Formula & Space group & Method & Result & measured \\
\hline
FePt2Ga & I4/mmm & DFT (PBEsol) & elastic constant C12 204.3 GPa; elastic constant C13 170.6 GPa; elastic constant C33 302.7 GPa; elastic constant C44 77.99 GPa; largest spin moment on one atom 2.892 μB; magnetocrystalline anisotropy (positive for an easy axis) -0.653 meV/atom & - \\
CoPt$_3$ & P4/mmm & DFT (PBEsol) & elastic constant C12 147.6 GPa; elastic constant C13 209.3 GPa; elastic constant C33 360.1 GPa; elastic constant C44 113.8 GPa; largest spin moment on one atom 1.945 μB; orbital moment of the most magnetic element 0.066 μB & CoPt3 (Cu3Au type, Pm-3m): ordered moment 1.64 μB (for Co, atomically ordered) \\
MnCo$_2$In & Fm$\bar{3}$m & r2SCAN meta-GGA & elastic constant C12 95.79 GPa; elastic constant C44 102.0 GPa; largest spin moment on one atom 3.496 μB; Poisson's ratio (Hill average) 0.261; longitudinal speed of sound in a polycrystal 4.912 km/s; transverse speed of sound in a polycrystal 2.792 km/s & - \\
MnFeRhGe & F$\bar{4}$3m & DFT (PBEsol) & elastic constant C12 189.4 GPa; elastic constant C44 120.8 GPa; largest spin moment on one atom 2.995 μB; Poisson's ratio (Hill average) 0.324; longitudinal speed of sound in a polycrystal 6.034 km/s; transverse speed of sound in a polycrystal 3.078 km/s & - \\
ScMnPt$_2$ & P4/mmm & DFT (PBEsol) & elastic constant C12 126.5 GPa; elastic constant C13 146.5 GPa; elastic constant C33 288.7 GPa; elastic constant C44 99.97 GPa; largest spin moment on one atom 3.553 μB; orbital moment of the most magnetic element 0.038 μB & - \\
MnAl2 & P4/mmm & r2SCAN meta-GGA & elastic constant C12 -11.42 GPa; elastic constant C13 28.51 GPa; elastic constant C33 298.2 GPa; elastic constant C44 66.65 GPa; largest spin moment on one atom 2.232 μB; Poisson's ratio (Hill average) 0.187 & - \\
MnIn$_2$ & P4/mmm & optPBE-vdW & elastic constant C12 7.56 GPa; elastic constant C13 29.29 GPa; elastic constant C33 146.6 GPa; elastic constant C44 28.40 GPa; largest spin moment on one atom 2.507 μB; Poisson's ratio (Hill average) 0.242 & - \\
NiPd$_2$Co & I4/mmm & DFT-LDA & elastic constant C12 184.3 GPa; elastic constant C13 195.7 GPa; elastic constant C33 310.9 GPa; elastic constant C44 140.4 GPa; largest spin moment on one atom 1.883 μB; magnetocrystalline anisotropy (positive for an easy axis) 0.008 meV/atom & - \\